Q: What does DFT (PBEsol) give for a-Ni54Al36O10 (quenched from the melt) (remark: its elements have begun to separate, so it may depend on the cell's size; a learned potential made the glass)?
A: The shortest O–O nearest-neighbor distance is 2.42 Å, the O–Al distance of closest approach is 1.71 Å, the O–Ni distance of closest approach is 1.87 Å, the shortest Al–Al nearest-neighbor distance is 2.56 Å, the Al–Ni distance of closest approach is 2.24 Å and the shortest Ni–Ni nearest-neighbor distance is 2.26 Å.